r2SCAN meta-GGA predicts that SrCoSi6 [P4/mmm] has a resistivity ρ at 300 K of 28.6 μΩ cm.
DFT (PBEsol) gives GaZn2BaGe [No. 119] a resistivity ρ at 300 K of 28.1 μΩ cm.
DFT (PBEsol) gives IrMoNbZr [No. 216] a resistivity ρ at 300 K of 16.7 μΩ cm.
DFT (PBEsol) gives ZnBa2 [No. 139] a resistivity ρ at 300 K of 45.7 μΩ cm.
r2SCAN meta-GGA gives InCuPtHf [No. 216] a resistivity ρ at 300 K of 47.1 μΩ cm.
r2SCAN meta-GGA gives ZnPdSr2 [No. 160] a resistivity ρ at 300 K of 13.5 μΩ cm.
r2SCAN meta-GGA gives ScNiMg [P-62m] a resistivity ρ at 300 K of 78.0 μΩ cm.
DFT (PBEsol) gives Sn2Ir2Zn [No. 164] (in the MgIr2Sn2 lattice) a resistivity ρ at 300 K of 31.0 μΩ cm.
r2SCAN meta-GGA gives PtTi2Si2 [No. 71] a resistivity ρ at 300 K of 30.2 μΩ cm.
r2SCAN meta-GGA predicts that Nb2TaC2 [No. 166] has a resistivity ρ at 300 K of 16.3 μΩ cm.
r2SCAN meta-GGA predicts that GaAl2SrGe [No. 44] has a resistivity ρ at 300 K of 24.0 μΩ cm.
DFT (PBEsol) gives CuSn2 [C2/m] a resistivity ρ at 300 K of 11.2 μΩ cm.
DFT (PBEsol) predicts that TaHf2C3 [No. 139] has a resistivity ρ at 300 K of 14.7 μΩ cm.
DFT (PBEsol) predicts that PdCoSi4 [No. 166] has a resistivity ρ at 300 K of 12.1 μΩ cm.
DFT (PBEsol) predicts that TiHf3C2N2 [No. 25] has a resistivity ρ at 300 K of 12.5 μΩ cm.
DFT (PBEsol) gives infinite-layer CuCaO2 a resistivity ρ at 300 K of 6.3 μΩ cm.
r2SCAN meta-GGA predicts that MoZrN [No. 129] ([110] axis strained uniaxially by +1%) has a resistivity ρ at 300 K of 19.8 μΩ cm.
r2SCAN meta-GGA gives TaW2Nb [Pm] a resistivity ρ at 300 K of 7.9 μΩ cm.
r2SCAN meta-GGA gives TiTa2ZrSi2 [No. 8] a resistivity ρ at 300 K of 29.6 μΩ cm.
DFT (PBEsol) gives PdBaSi3 [No. 107] a resistivity ρ at 300 K of 21.0 μΩ cm.
r2SCAN meta-GGA predicts that Y3C [R-3m] has a resistivity ρ at 300 K of 150.5 μΩ cm.
DFT (PBEsol) gives TiZnIn2 [P4/mmm] (on the lattice of ScZnIn2) a resistivity ρ at 300 K of 14.9 μΩ cm.
r2SCAN meta-GGA predicts that Zn2Au2YMg [No. 164] has a resistivity ρ at 300 K of 17.2 μΩ cm.
r2SCAN meta-GGA predicts that CuNi2AuN [P4/mmm] has a resistivity ρ at 300 K of 34.5 μΩ cm.